Calculated properties

Calculations on CdAgLaAs2 in P3m1 with HSEsol yield a calculated E_gap of 0.98 eV.
With DFT-r2SCAN, we obtain for Cu2Ir in C2/m a calculated E_gap of 0.00 eV.
With DFT (LDA), we obtain for InAlSb2 in P-4m2 (-0.8% biaxial strain in the (001) plane) a calculated E_gap of 0.36 eV.
Calculations on ZnMgC2N4 in R-3m (SL with (m, n) = (2, 2)) with DFT-HSE06 yield a calculated E_gap of 3.92 eV.